compound; case; theory; remark; result
oxygen adatom layer on the aluminum-terminated NiAl(100) surface; surface cell area 1.0 nm²; optB88-vdW//rev-vdW-DF2; "not checked against measurements; the surface itself rearranges; lies above a mixture of thinner and denser layers in rev-vdW-DF2; may be far too high, as forms that rebuild the surface were set aside"; "mean formation energy per adsorbate (9.0 per nm², against O2(g)) -4.73 eV; mean formation energy per adsorbate (10.0 per nm², against O2(g)) -4.64 eV"
Me-amd adlayer on the Al-terminated (10-11) surface of Ni2Al3; 1.93 nm² cell, Me-amd: N,N'-dimethylacetamidinate; RPBE//rev-vdW-DF2; "not checked against measurements; a forced packing, past saturation"; mean formation energy per adsorbate (4.1 per nm², against CH4(g), NH3(g) and H2(g)) 5.52 eV